First-principles data

At the DFT-LDA level, MgLaInSiO6 (I-4) (remark: doubtful: the cell and its end members may not have kept one structure) shows a mixing energy relative to MgLa2SiO6 and MgIn2SiO6 in the I4/m structure of 8.862 meV/atom.